Computed values

Task: estimate the r²SCAN result for an O atom (bonded to 1 In and 2 Ga; 3.09 Å from the defect) at interstitial H (charge -1; as a hydroxyl; nearest metals Ga at 2.4 Å, Ga at 2.5 Å, Zn at 2.5 Å, Ga at 2.6 Å and In at 2.7 Å) in amorphous InGaZnO4 (cooled at 3 K/ps) (remark: such values missed their lab check; a learned potential made the glass; metals trap two of the electrons, and in HSE06 such forms are almost never as stable as charge +1; includes a lasting rearrangement of the glass).
Answer: quadrupole coupling C_Q of ¹⁷O 5.04 MHz and field-gradient asymmetry η 0.39